First-principles data

GGA-PBE run on ScGaAl2N4 [P4mm] finished: hole mass (harmonic mean over directions) = 0.325 m_e
GGA-PBE run on Na3LiH4 [Pm-3m] finished: calculated band gap = 3.53 eV
EAM (force field) run on Heusler TiPd2Al [Fm-3m] finished: volume = 16.6 Å³ per atom
HSE run on TiSi2C3 [I-4m2], -1% biaxial strain in the (001) plane finished: calculated band gap = 1.60 eV